Compound & Symmetry & Case & Theory & Remark & Volume [Å³/atom] \\
\hline
Zn₂SeTe & R3m, #160 & - & mBEEF & - & 26 \\
AlBN₂ & Pmn2₁, #31 & under 16 GPa pressure & r²SCAN & - & 8 \\
Sr₂Cr₃As₂O₂ & I4̄m2, #119 & under 12 GPa pressure & HISS & - & 15 \\
In3Ga5Se5S3 & P3m1 & -0.75% biaxial strain in the (0001) plane & r2SCAN+D3(BJ) & - & 25 \\
HfZr₂TiO₈ & P4̄2m, #111 & -0.5% isotropic strain within the (100) plane & PET-OMat-S (machine-learned potential) & - & 11 \\
CaAg₂GeSi & I4mm, #107 & - & r²SCAN & - & 20 \\
Cs₂CaTe₂ & Ibam, #72 & - & LDA & - & 45 \\
Fe3GaSi2 & P6/mmm & -1.6% biaxial strain in the (0001) plane & PET-OMat-S (machine-learned potential) & - & 13 \\
Sr₈CoIrAu₂ & I4/mmm, #139 & - & r²SCAN & doubtful: the cell isn't fully relaxed & 36 \\
Mg₂Zn₃Te₅ & I4̄m2, #119 & uniaxial strain ε = -0.75% along [110] & LDA & - & 30 \\
Mn₂PtGe & P4/mmm, #123 & uniaxial strain ε = -3.6% along [100] & r²SCAN & - & 15 \\
In₇N₃Sb₄ & R3, #146 & under 6 GPa pressure & LDA & - & 22 \\